First-principles data

Task: estimate the r²SCAN+rVV10+SOC result for substitutional Bi on the Sb site (site 2 of 2) in In4Sb3Se [#121] (1/12 substitution).
Answer: density of states within about 0.4 eV of the Fermi level 0.293 states/eV per atom

Task: estimate the GGA-PBEsol result for a neutral La vacancy in LaPd7 [#225] (32-atom host supercell) (remark: doubtful).
Answer: density of states within about 0.4 eV of the Fermi level 1.198 states/eV per atom